r2SCAN+rVV10 predicts that HCOOH adsorbed on bare Ru(0001) (coverage 0.99 per nm², intact) (remark: at best metastable, as a reacted form is lower in r2SCAN+rVV10) has a Q$_{Bader}$(adsorbate), net of -0.06 e and an adsorbate-induced work function change of -0.68 eV.
r2SCAN+rVV10 predicts that atomic F adsorbed on Si(111), with one F on each top Si atom (coverage 0.87 per nm²) (remark: an idealized termination; a bond of the surface opens) has a Q$_{Bader}$(adsorbate), net of -0.86 e, a change in vacuum level on adsorption of 0.04 eV and an unsigned net spin moment of the adsorbate by Hirshfeld population analysis of 0.01 μB.
rev-vdW-DF2 predicts that CH$_3$N(C)CHCH(O)N(CH$_3$)CH$_3$(ads) on Co(0001) has an adsorbate net charge from Bader charge analysis of -1.12 e, an adsorption-induced work function change at a coverage of one adsorbate per 0.85 nm² of -1.42 eV and a highest harmonic wavenumber of the adsorbate of 3043 cm^-1.
r2SCAN+rVV10 gives BuSH adsorbed on amorphous SiO2 with 4.1 Si-CH3 per nm² (adsorbed as the whole molecule, 0.69 per square nanometre) (remark: one small patch, and a learned potential made the glass) a Q$_{Bader}$(adsorbate), net of 0.03 e and a change in vacuum level on adsorption of 0.12 eV.
rev-vdW-DF2 gives Hf(NH)I$_4$ on Hf/N-terminated HfN(100) (remark: the program warned about an electronic state) an adsorbate net charge from Bader charge analysis of -1.38 e, an adsorption-induced work function change at a coverage of one adsorbate per 1.03 nm² of 2.01 eV and a highest harmonic wavenumber of the adsorbate of 3431 cm^-1.
r2SCAN+rVV10 predicts that SiMe2Cl2 adsorbed on amorphous HfO2 with 6.7 OH per nm² (adsorbed as the whole molecule, 0.84 per square nanometre) (remark: one small patch, and a learned potential made the glass; at best metastable, as a reacted form is lower in r2SCAN+rVV10; a bond of the surface opens) has a Q$_{Bader}$(adsorbate), net of 0.06 e and a change in vacuum level on adsorption of 0.32 eV.
rev-vdW-DF2 predicts that Mo((CH3)3CN)2(N(CH3)2)2 adsorbed on Mo(110) precovered with 4.6 NH per nm² (1.75 nm² cell) has an adsorbate net charge from Bader charge analysis of -1.65 e, a change in work function due to adsorption of -0.66 eV and a highest harmonic wavenumber of the adsorbate of 3065 cm^-1.
r2SCAN+rVV10 gives HNMe2 adsorbed on amorphous Al2O3 with 7.2 F per nm² (adsorbed as the whole molecule, 0.90 per square nanometre) (remark: one small patch, and a learned potential made the glass; the surface is metastable, as it has a lower form) a Q$_{Bader}$(adsorbate), net of 0.06 e and a change in vacuum level on adsorption of -1.10 eV.
r2SCAN+rVV10 gives HNMe2 adsorbed on hydroxylated anatase TiO2(001), with 4.7 terminal OH per nm² (coverage 0.78 per nm², intact) (remark: the real surface's reconstruction is left out; at best metastable, as a reacted form is lower in r2SCAN+rVV10) a Q$_{Bader}$(adsorbate), net of 0.15 e and a change in vacuum level on adsorption of -0.63 eV.
rev-vdW-DF2 gives SiCl$_2$N(CH$_3$)$_2$ on Si-terminated MnP-type RhSi(011), axes b < a < c an adsorbate net charge from Bader charge analysis of -0.09 e, an adsorption-induced work function change at a coverage of one adsorbate per 1.58 nm² of -0.45 eV and a highest harmonic wavenumber of the adsorbate of 3029 cm^-1.
rev-vdW-DF2 predicts that adsorbed N(CH$_3$)$_2$ on the silicon-terminated (210) surface of TiSi (indexed with b < c < a) has an adsorbate net charge from Bader charge analysis of -0.74 e, an adsorption-induced work function change at a coverage of one adsorbate per 0.97 nm² of -0.65 eV and a highest harmonic wavenumber of the adsorbate of 3022 cm^-1.
rev-vdW-DF2 predicts that CHCHCCCHCH adsorbed on Si-terminated IrSi(011) (axes b < a < c) has an adsorbate net charge from Bader charge analysis of -2.08 e, an adsorption-induced work function change at a coverage of one adsorbate per 1.57 nm² of -0.30 eV and a highest harmonic wavenumber of the adsorbate of 3064 cm^-1.
rev-vdW-DF2 gives Al(CH3CH(CH2)CH3)(Me-amd) adsorbed on Al/Ir-terminated IrAl(110) (Me-amd: N,N'-dimethylacetamidinate) an adsorbate net charge from Bader charge analysis of 0.56 e, an adsorption-induced work function change at a coverage of one adsorbate per 1.79 nm² of -1.00 eV and a highest harmonic wavenumber of the adsorbate of 3035 cm^-1.
rev-vdW-DF2 predicts that CH3CCH2 adsorbed on Si-terminated NiSi2(111) has an adsorbate net charge from Bader charge analysis of -0.65 e, an adsorption-induced work function change at a coverage of one adsorbate per 1.15 nm² of -0.26 eV and a highest harmonic wavenumber of the adsorbate of 3098 cm^-1.
rev-vdW-DF2 gives adsorbed Ti(CH$_3$)Cl$_2$ on Al-terminated Al$_3$Ti(110) an adsorbate net charge from Bader charge analysis of -1.08 e, an adsorption-induced work function change at a coverage of one adsorbate per 1.4 nm² of 0.06 eV and a highest harmonic wavenumber of the adsorbate of 2995 cm^-1.
r2SCAN+rVV10 gives InMe3 adsorbed on fluorinated bixbyite In2O3(111), with 3.4 bridging F per nm² (adsorbed as the whole molecule, 0.56 per square nanometre) (remark: partly dissociated, with a bond stretched by over 18%; at best metastable, as a reacted form is lower in r2SCAN+rVV10; a bond of the surface opens) a Q$_{Bader}$(adsorbate), net of 0.35 e and a change in vacuum level on adsorption of -0.86 eV.